Simulation summary

| Crystal | Space group | Method | Result |
|---|---|---|---|
| Ca2HfO4 | Pbam | PBEsol | shear modulus (VRH average) 73.41 GPa; VRH-averaged elastic modulus E 186.3 GPa; VRH Poisson's ratio 0.269; vL (polycrystal) 6.274 km s⁻¹; vt (polycrystal) 3.528 km s⁻¹; Debye temperature derived from elastic moduli 497.4 K |
| VIr8Ni2 | C2/m | PET-OMat-S (machine-learned potential) | shear modulus (VRH average) 159.5 GPa; VRH-averaged elastic modulus E 406.6 GPa; VRH Poisson's ratio 0.275; vL (polycrystal) 5.242 km s⁻¹; vt (polycrystal) 2.921 km s⁻¹; Debye temperature derived from elastic moduli 403.9 K |
| ordered Ba0.25Sr0.75O2 | Pmm2 | SevenNet-0 (machine-learned potential) | shear modulus (VRH average) 16.93 GPa; VRH-averaged elastic modulus E 45.98 GPa; maximum phonon frequency at Γ (simulation cell) 836.1 1/cm; VRH Poisson's ratio 0.358; vL (polycrystal) 4.469 km s⁻¹; vt (polycrystal) 2.102 km s⁻¹ |
| Co4PtNi | P6/mmm | PET-OMat-S (machine-learned potential) | shear modulus (VRH average) 72.09 GPa; VRH-averaged elastic modulus E 192.2 GPa; elastic constant C11 337.4 GPa; elastic constant C12 137.4 GPa; elastic constant C13 103.7 GPa; elastic constant C33 359.7 GPa |
| Mg2SeTe | I-42d | PBEsol+D3 | shear modulus (VRH average) 12.02 GPa; VRH-averaged elastic modulus E 32.98 GPa; elastic constant C11 51.70 GPa; elastic constant C12 37.81 GPa; elastic constant C13 38.56 GPa; elastic constant C33 52.79 GPa |
| Rb3CoH6 | Fm-3m | PBEsol | shear modulus (VRH average) 15.72 GPa; VRH-averaged elastic modulus E 39.16 GPa; elastic constant C11 51.71 GPa; elastic constant C12 12.57 GPa; elastic constant C44 13.57 GPa |
| InGaAl2BSb5 | Cm | PET-MAD-S 1.6 (machine-learned potential) | shear modulus (VRH average) 31.51 GPa; VRH-averaged elastic modulus E 79.33 GPa; maximum phonon frequency at Γ (simulation cell) 512.7 1/cm; enthalpy of mixing ΔH_mix from the Cm end members InGaAl3Sb5 and InGaB3Sb5 37.89 meV per atom; VRH Poisson's ratio 0.259; hardness (Vickers, empirical estimate) 4.758 GPa |
| Ta2Co3Cu3 | Cm | EAM (force field) | shear modulus (VRH average) 64.84 GPa; VRH-averaged elastic modulus E 175.0 GPa; VRH Poisson's ratio 0.350; vL (polycrystal) 4.795 km s⁻¹; vt (polycrystal) 2.305 km s⁻¹; Debye temperature derived from elastic moduli 333.3 K |
| Nb2W3Mo6 | C2/m | PET-OMAD-S (machine-learned potential) | shear modulus (VRH average) 89.19 GPa; VRH-averaged elastic modulus E 238.9 GPa; VRH Poisson's ratio 0.339; vL (polycrystal) 5.401 km s⁻¹; vt (polycrystal) 2.665 km s⁻¹; Debye temperature derived from elastic moduli 355.1 K |
| LiAgCu16 | C2/m | PET-MAD-S 1.6 (machine-learned potential) | shear modulus (VRH average) 44.92 GPa; VRH-averaged elastic modulus E 120.0 GPa; maximum phonon frequency at Γ (simulation cell) 410.4 1/cm; enthalpy of mixing ΔH_mix from the I4/mmm end members LiCu8 and AgCu8 1.595 meV per atom; VRH Poisson's ratio 0.335; vL (polycrystal) 4.538 km s⁻¹ |
| Cu2Al2SeTe3 | Cm | MACE-MPA-0 (machine-learned potential) | shear modulus (VRH average) 20.96 GPa; VRH-averaged elastic modulus E 54.98 GPa; maximum phonon frequency at Γ (simulation cell) 340.7 1/cm; VRH Poisson's ratio 0.311; vL (polycrystal) 3.920 km s⁻¹; vt (polycrystal) 2.051 km s⁻¹ |
| Ni2CuAuTe8 | C2/m | MACE-MPA-0 (machine-learned potential) | shear modulus (VRH average) 20.09 GPa; VRH-averaged elastic modulus E 46.28 GPa; maximum phonon frequency at Γ (simulation cell) 183.0 1/cm; enthalpy of mixing ΔH_mix from the P2/m end members NiAuTe4 and NiCuTe4 3.023 meV per atom; VRH Poisson's ratio 0.152; vL (polycrystal) 2.517 km s⁻¹ |
| ScAg2Zn | Cmcm | PET-OMat-S (machine-learned potential) | shear modulus (VRH average) 19.44 GPa; VRH-averaged elastic modulus E 54.05 GPa; VRH Poisson's ratio 0.390; vL (polycrystal) 3.816 km s⁻¹; vt (polycrystal) 1.619 km s⁻¹; Debye temperature derived from elastic moduli 207.0 K |
| BaMg6Ag2 | P4/mmm | PET-OMat-S (machine-learned potential) | shear modulus (VRH average) 11.68 GPa; VRH-averaged elastic modulus E 31.34 GPa; elastic constant C11 41.56 GPa; elastic constant C12 26.54 GPa; elastic constant C13 31.16 GPa; elastic constant C33 36.81 GPa |
| Zr2NiSi2 | C2/m | PET-OMat-S (machine-learned potential) | shear modulus (VRH average) 89.01 GPa; VRH-averaged elastic modulus E 223.7 GPa; VRH Poisson's ratio 0.257; vL (polycrystal) 6.663 km s⁻¹; vt (polycrystal) 3.813 km s⁻¹; Debye temperature derived from elastic moduli 499.2 K |
| RbAu2PSe4 | I222 | PET-OMAD-S (machine-learned potential) | shear modulus (VRH average) 5.01 GPa; VRH-averaged elastic modulus E 13.79 GPa; VRH Poisson's ratio 0.377; vL (polycrystal) 2.026 km s⁻¹; vt (polycrystal) 0.901 km s⁻¹; Debye temperature derived from elastic moduli 99.94 K |